| Crystal | Symmetry | System | Method | Calculated electronic band gap [eV] |
|---|---|---|---|---|
| PNO | I212121 | - | RS-DDH | 8.1 |
| Cs4H4S2SeTe | Cm | - | GW (G₀W₀@r2SCAN) | 5.1 |
| SSeSi | Ima2 | at 6 GPa | HSE06+D3 | 2.6 |
| AuCaSi | P-6m2 | on the lattice of SrAuSi | DFT-HSE06 | 0.0 |
| BeCdTe4Zn2 | P-42m | on the lattice of BeMgZn2Te4 | DFT-HSE06 | 2.3 |
| Y3Zr | Pmm2 | - | DFT-HSE06 | 0.0 |
| AuCuTaZn | F-43m | - | DFT-HSE06 | 0.0 |
| CaTe3Y2 | P-3m1 | - | rMS-RPBEl | 0.0 |